First-principles data

| crystal | symmetry | functional | result |
|---|---|---|---|
| MoO(HSO4)(SO4) | P2_1/c, No. 14 | r²SCAN+U+rVV10 | effective density of states in the valence band at 300 K 2.1e+21 per cm³; VB1–VB2 splitting in the spin channel of the VBM 0.00 eV |
| KCuHgCl5 | C2/c, No. 15 | r²SCAN+U+rVV10 | magnitude of the Cu quadrupole coupling constant 94.8 MHz; highest-frequency Cu NQR line 47.4 MHz |